Simulation summary

Q: What does scalar-relativistic r2SCAN give for the Ga–Rh pair (neutral atoms, isolated) (sign convention: + for a positive Rh end, state: lowest found)?
A: The dipole moment (1.3 Å apart) is 1.16 D, the dipole moment (1.4 Å apart) is 1.08 D, the dipole moment (1.5 Å apart) is 0.99 D, the dipole moment (1.6 Å apart) is 0.97 D, the dipole moment (1.8 Å apart) is 1.03 D and the dipole moment (2 Å apart) is 1.09 D.

Task: estimate the PBE0-D3(BJ) result for gaseous CH3CH2OH.
Answer: dipole moment 1.55 D, HOMO energy -7.84 eV, computed HOMO-LUMO gap 7.65 eV, zero-point energy 210.4 kJ/mol and standard entropy at 298 K 270 J/(mol K)

Q: What does ωB97M-V without VV10//ωB97X-D3(BJ) give for gaseous WCl5(NEtMe) (name: pentachloro(ethylmethylamido)tungsten)?
A: The dipole moment is 5.87 D.

Task: estimate the ωB97M-V without VV10//ωB97X-D3(BJ) result for gaseous AsH2(tBu) (name: (tert-butyl)arsine).
Answer: dipole moment 1.03 D

Task: estimate the PBE0-D3(BJ) result for gaseous [YCl3]2.
Answer: dipole moment 0.03 D, HOMO energy -9.25 eV, computed HOMO-LUMO gap 6.44 eV, zero-point energy 18.7 kJ/mol, standard entropy at 298 K 511 J/(mol K) and harmonic wavenumber of the strongest infrared band 388 cm-1

Task: estimate the ωB97M-V without VV10//ωB97X-D3(BJ) result for gaseous BH2(tBu) (name: (tert-butyl)borane).
Answer: dipole moment 0.60 D

Q: What does scalar-relativistic r2SCAN give for the In–Au pair (neutral atoms, isolated) (sign convention: + for a positive Au end, state: lowest found)?
A: The dipole moment (1.5 Å apart) is -0.43 D, the dipole moment (1.6 Å apart) is -0.27 D, the dipole moment (1.8 Å apart) is -0.26 D, the dipole moment (2 Å apart) is -0.52 D, the dipole moment (2.2 Å apart) is -1.00 D and the dipole moment (2.4 Å apart) is -1.67 D.

Q: What does PBE0-D3(BJ) give for gaseous Al(EtCp)?
A: The dipole moment is 1.40 D, the HOMO energy is -5.90 eV, the computed HOMO-LUMO gap is 5.58 eV, the zero-point energy is 368.7 kJ/mol and the standard entropy at 298 K is 364 J/(mol K).

Task: estimate the PBE0-D3(BJ) result for gaseous [Zr(OEt)4]2.
Answer: dipole moment 0.09 D, HOMO energy -7.24 eV, computed HOMO-LUMO gap 7.00 eV, zero-point energy 1476.6 kJ/mol, standard entropy at 298 K 999 J/(mol K) and harmonic wavenumber of the strongest infrared band 1205 cm-1

Q: What does PBE0-D3(BJ) give for gaseous NbCl4?
A: The dipole moment is 0.00 D, the HOMO energy is -6.36 eV, the computed HOMO-LUMO gap is 2.58 eV, the zero-point energy is 13.0 kJ/mol, the standard entropy at 298 K is 378 J/(mol K) and the harmonic wavenumber of the strongest infrared band is 442 cm-1.

Task: estimate the PBE0-D3(BJ) result for gaseous BI2.
Answer: dipole moment 0.57 D, HOMO energy -6.03 eV, computed HOMO-LUMO gap 3.48 eV, zero-point energy 8.0 kJ/mol, standard entropy at 298 K 309 J/(mol K) and harmonic wavenumber of the strongest infrared band 774 cm-1

Q: What does ωB97M-V without VV10//ωB97X-D3(BJ) give for gaseous InCl(OtBu) (name: (tert-butoxo)chloroindium)?
A: The dipole moment is 3.83 D.

Task: estimate the ωB97M-V without VV10//ωB97X-D3(BJ) result for gaseous GaMe2(OH2) (name: aquadimethylgallium).
Answer: dipole moment 2.89 D

Q: What does ωB97M-V without VV10//ωB97X-D3(BJ) give for gaseous AlMe(NH3) (name: ammine(methyl)aluminium)?
A: The dipole moment is 4.62 D.

Task: estimate the PBE0-D3(BJ) result for gaseous [Ti(OiPr)4]2.
Answer: dipole moment 0.98 D, HOMO energy -7.21 eV, computed HOMO-LUMO gap 6.38 eV, zero-point energy 2071.7 kJ/mol, standard entropy at 298 K 1118 J/(mol K) and harmonic wavenumber of the strongest infrared band 1030 cm-1

Q: What does ωB97M-V without VV10//ωB97X-D3(BJ) give for gaseous Ta(NEt)Cl3 (name: trichloro(ethylimido)tantalum)?
A: The dipole moment is 2.06 D.

Q: What does ωB97X-D3(BJ) give for gaseous Ga(CH3)F2?
A: The dipole moment is 3.56 D.

Task: estimate the rev-vdW-DF2 result for gaseous Hf(C5H5)2Cl2 (from the crystal with space group P-1, 4 formula units per primitive cell, hypothetical packing copied from the Zr analogue).
Answer: dipole moment 4.30 D, lowest harmonic wavenumber 21 cm-1, mean Hf-Cl bond length 2.398 Å and mean Hf-C bond length 2.508 Å

Task: estimate the ωB97M-V without VV10//ωB97X-D3(BJ) result for gaseous InMe2(CH2Ph) (name: (benzyl)dimethylindium).
Answer: dipole moment 0.90 D

Task: estimate the PBE0-D3(BJ) result for gaseous InF3(NH2Me).
Answer: dipole moment 6.44 D, HOMO energy -9.84 eV, computed HOMO-LUMO gap 8.08 eV, zero-point energy 191.2 kJ/mol, standard entropy at 298 K 411 J/(mol K) and harmonic wavenumber of the strongest infrared band 592 cm-1

Task: estimate the PBE0-D3(BJ) result for gaseous Mg(SiH3)Cl.
Answer: dipole moment 1.54 D, HOMO energy -7.52 eV, computed HOMO-LUMO gap 6.21 eV, zero-point energy 66.0 kJ/mol, standard entropy at 298 K 308 J/(mol K) and harmonic wavenumber of the strongest infrared band 840 cm-1

Q: What does ωB97X-D3(BJ) give for gaseous IrH(MeCp)Cl?
A: The dipole moment is 6.03 D.

Q: What does PBE0-D3(BJ) give for gaseous Ir(Me-amd)3 (Me-amd: N,N'-dimethylacetamidinato)?
A: The dipole moment is 0.21 D, the HOMO energy is -4.23 eV, the computed HOMO-LUMO gap is 3.97 eV, the zero-point energy is 1034.3 kJ/mol, the standard entropy at 298 K is 759 J/(mol K) and the harmonic wavenumber of the strongest infrared band is 2996 cm-1.

Q: What does ωB97M-V without VV10//ωB97X-D3(BJ) give for gaseous SiF2(SMe) (name: difluoro(methanethiolato)silicon)?
A: The dipole moment is 2.54 D.